{"formula": "Al5B2As7", "sg": "R3m", "xc": "PET-OMAD-S (machine-learned potential)", "formation energy from the elements [eV/atom]": -0.14}
{"formula": "SiWO4", "sg": "Cmmm", "xc": "revTPSS", "remark": "doubtful: it includes the strain energy of another functional's geometry", "formation energy from the elements [eV/atom]": -2.19}
{"formula": "zirconium titanate", "sg": "P-4m2", "xc": "MACE-MPA-0+D3(BJ) (machine-learned potential)", "formation energy from the elements [eV/atom]": -3.27, "lab value": "ZrTiO4 (Pbcn): formation enthalpy = -3.4964 eV/atom (298 K)"}
{"formula": "TaNbC2", "sg": "P-6m2", "xc": "PW91", "formation energy from the elements [eV/atom]": -0.23}
{"formula": "VNbC2", "sg": "Fd-3m", "xc": "WC", "remark": "doubtful: it includes the strain energy of another functional's geometry", "formation energy from the elements [eV/atom]": -0.55}
{"formula": "Sn2S3Se", "sg": "Imm2", "xc": "PBEsol", "formation energy from the elements [eV/atom]": -0.42}
{"formula": "AuNi4In3", "sg": "P-6m2", "xc": "PET-OMat-S (machine-learned potential)", "formation energy from the elements [eV/atom]": 0.29}
{"formula": "BaSrMn2O6", "sg": "P6_3/mmc", "xc": "PBE+U", "formation energy from the elements [eV/atom]": -2.50}
{"formula": "SnSi7C8", "sg": "Cm", "xc": "TPSS", "remark": "doubtful: it includes the strain energy of another functional's geometry", "formation energy from the elements [eV/atom]": -0.18}
{"formula": "KTlAl2H8", "sg": "Cmmm", "xc": "PET-MAD-S 1.6 (machine-learned potential)", "formation energy from the elements [eV/atom]": -0.05}
{"formula": "In3GaTeSe3", "sg": "P3m1", "xc": "PET-OMat-S+D3(BJ) (machine-learned potential)", "formation energy from the elements [eV/atom]": -0.42}
{"formula": "SnZr2CGe2", "sg": "P3m1", "xc": "PBEsol", "formation energy from the elements [eV/atom]": 0.20}
{"formula": "Mg3Zn3S5Se", "sg": "P3m1", "xc": "LAK", "remark": "doubtful: it includes the strain energy of another functional's geometry", "formation energy from the elements [eV/atom]": -1.36}
{"formula": "KScZr2O6", "sg": "Amm2", "xc": "r²SCAN", "formation energy from the elements [eV/atom]": -3.31}
{"formula": "Ca4CI4", "sg": "I4/mmm", "xc": "PET-MAD-S 1.6 (machine-learned potential)", "formation energy from the elements [eV/atom]": -1.21}
{"formula": "HfZr2TiO8", "sg": "P-4m2", "xc": "PBEsol", "formation energy from the elements [eV/atom]": -3.41}